| Formula | Space group | System | Theory | Remark | Smallest-magnitude principal value of the ¹⁷⁷Hf hyperfine tensor [MHz] | ¹⁷⁷Hf A-tensor eigenvalue of intermediate magnitude [MHz] | Hafnium-177 hyperfine interaction tensor eigenvalue farthest from zero [MHz] |
|---|---|---|---|---|---|---|---|
| monoclinic HfO2 | P21/c | Si on Hf's site next to a vacancy of O, charge -1, spin 1/2, on the O site with 3 Hf at a mean 2.08 Å, about C1 symmetry, nucleus: Hf with 6 O at 2.02 to 2.20 Å, 3.42 Å from the atom with the most spin | DFT-HSE06 | the isotropic part lacks core polarization | 26.3 | 28.1 | 34.1 |